Computed values

Crystal, Functional, Energy from the start [eV]
"Si: silicon with 2 Sn added and 3 Si removed, structure 15a9cc", PBEsol, -0.41